DFT results

With r2SCAN-D4/SMD//B3LYP-D4, we obtain for Si–Si bond scission by HF2⁻ in water for the silicon model cluster SiH2(OH)–Si(OH)3 (associative pathway, 3 additional explicit waters, etchant concentration 1 mol/L) (remark: this method missed its lab check; in ωB97M-V/SMD it lies below a neighboring minimum, so is no barrier from that side) a relative Gibbs energy of TS4 (hydrogen transfer, 25 °C, separated reactants taken as zero) of 57.0 kJ/mol.
Calculations on the aqueous reaction SiF3-NHSiH3 + H3PO4 + H3O⁺ (Si–N cleavage, silicon nitride cluster model) (3 additional explicit water molecules, 1 M preassociated etchant, associative pathway) with ωB97M-V/SMD//B3LYP-D4 (remark: this method missed its lab check) yield a ΔG(separated reactants → TS4) at 25 °C (H transfer with Si–N bond breaking) of 13.6 kJ/mol and a ΔGPC relative to isolated reactants (T = 25 °C) of -42.0 kJ/mol.
With r2SCAN-D4/SMD//B3LYP-D4, we obtain for Si-O bond breaking (silylated oxide or low-k film cluster: SiF3-OSi(CH3)3, etching species: OH⁻, solvent: water) (associative pathway, 3 additional explicit waters, etchant concentration 1 mol/L) (remark: this method missed its lab check; in ωB97M-V/SMD it lies below a neighboring minimum, so is no barrier from that side) a free energy of the Si–O bond-breaking transition state TS4 relative to the isolated reactants at 25 °C of -13.0 kJ/mol.
Calculations on Si-N bond breaking in silicon nitride (modeled by the cluster Si(NH2)3-N(SiH3)2) by an aqueous etchant of HF plus H3PO4 (3 additional explicit water molecules, 1 M preassociated etchant, associative pathway) with PBE0-D3(BJ)/SMD//B3LYP-D4 (remark: this method missed its lab check) yield a relative Gibbs energy of TS4 (hydrogen transfer, 25 °C, separated reactants taken as zero) of -80.2 kJ/mol, a ΔG_IM4 relative to the sum of the isolated reactants (adduct, T = 25 °C) of -83.9 kJ/mol, a Gibbs energy change from the separated reactants to the fifth transition state (Si–N bond rupture) at 25 °C of -66.6 kJ/mol and a ΔGPC relative to isolated reactants (T = 25 °C) of -123.2 kJ/mol.
Calculations on the cleavage of the Si–O bond by aqueous HF2⁻ in the SiF3-OSi(OH)2F cluster model of SiO2 (associative pathway, 3 additional explicit waters, etchant concentration 1 mol/L) with LC-ωPBE-D3(BJ)/SMD//B3LYP-D4 (remark: this method missed its lab check) yield a free energy of the Si–O bond-breaking transition state TS4 relative to the isolated reactants at 25 °C of -25.4 kJ/mol and a ΔGPC relative to isolated reactants (T = 25 °C) of -48.5 kJ/mol.
Calculations on the aqueous cleavage of the Si-N bond of Si(NH2)(OH)2-NH2 (a cluster model of silicon nitride) by water (3 further explicit waters, in pure water, associative path) with ωB97M-V/SMD//B3LYP-D4 (remark: this method missed its lab check) yield a free energy of the Si–N bond-breaking transition state TS4 relative to the isolated reactants at 25 °C of -0.3 kJ/mol and a ΔGPC relative to isolated reactants (T = 25 °C) of -37.9 kJ/mol.
Calculations on the rupture of the Si–N linkage of SiF3–NHSiH3 (a molecular model of silicon nitride) on reaction with the F⁻ ion in water (associative pathway, 3 additional explicit waters, etchant concentration 1 mol/L) with LC-ωPBE-D3(BJ)/SMD//B3LYP-D4 (remark: this method missed its lab check) yield a free energy of the Si–N bond-breaking transition state TS4 relative to the isolated reactants at 25 °C of -26.1 kJ/mol and a ΔGPC relative to isolated reactants (T = 25 °C) of -44.1 kJ/mol.
Calculations on Si-O bond breaking by H2O in the water-solvated SiF3-OSi(OH)3 cluster model of SiO2 (3 additional explicit water molecules, pure water, associative mechanism) with ωB97M-V/SMD//B3LYP-D4 (remark: this method missed its lab check) yield a free energy of the Si–O bond-breaking transition state TS4 relative to the isolated reactants at 25 °C of 24.8 kJ/mol and a ΔGPC relative to isolated reactants (T = 25 °C) of 11.4 kJ/mol.
With ωB97M-V/C-PCM//B3LYP-D4, we obtain for aqueous-phase silicon–nitrogen bond hydrolysis assisted by HF in silicon nitride modeled as the SiF3-N(SiH3)2 cluster (associative pathway, 3 additional explicit waters, etchant concentration 1 mol/L) (remark: this method missed its lab check; in ωB97M-V/SMD it lies below a neighboring minimum, so is no barrier from that side) a relative Gibbs energy of TS4 (hydrogen transfer, 25 °C, separated reactants taken as zero) of -11.7 kJ/mol.
With r2SCAN-D4/SMD//B3LYP-D4, we obtain for Si–Si bond scission by HF2⁻ in water for the silicon model cluster SiHF2–SiH3 (associative pathway, 3 additional explicit waters, etchant concentration 1 mol/L) (remark: this method missed its lab check; in ωB97M-V/SMD it lies below a neighboring minimum, so is no barrier from that side) a fourth transition-state free energy with respect to infinitely separated reactants (2 hydrogen transfers, 25 °C) of 2.9 kJ/mol.
With ωB97M-V/SMD//B3LYP-D4, we obtain for the aqueous cleavage of the Si-N bond of Si(NH2)2F-NHSiH3 (a cluster model of silicon nitride) by H3PO4 (4 further explicit waters, etchant at 1 mol/L, associative path) (remark: this method missed its lab check; in ωB97M-V/SMD it lies below a neighboring minimum, so is no barrier from that side) a relative Gibbs energy of TS4 (hydrogen transfer, 25 °C, separated reactants taken as zero) of -61.2 kJ/mol.
With ωB97M-V/SMD//B3LYP-D4, we obtain for the aqueous cleavage of the B-N bond of B(NH2)(OH)-NHB(NH2)2 (a cluster model of boron nitride) by HF2⁻ (3 further explicit waters, etchant at 1 mol/L, associative path) (remark: this method missed its lab check) a free energy of the B–N bond-breaking transition state TS4 relative to the isolated reactants at 25 °C of 31.1 kJ/mol and a ΔGPC relative to isolated reactants (T = 25 °C) of -31.3 kJ/mol.
With PBE0-D3(BJ)/SMD//B3LYP-D4, we obtain for the aqueous cleavage of the Si-N bond of Si(NH2)3-NHSi(NH2)3 (a cluster model of silicon nitride) by OH⁻ (3 further explicit waters, etchant at 1 mol/L, associative path) (remark: this method missed its lab check) a Gibbs energy of the fourth transition state relative to the separated reactants (Si-N breaks and 2 H transfers, 25 °C) of 60.5 kJ/mol and a ΔGPC relative to isolated reactants (T = 25 °C) of -22.5 kJ/mol.